Computed values

According to HSE06 hybrid DFT, the Sb<sub>Si</sub> defect in FeAl<sub>3</sub>Si<sub>2</sub> [Pbcn] (site fraction 1/8) has a substitution energy E<sub>sub</sub> of 0.72 eV.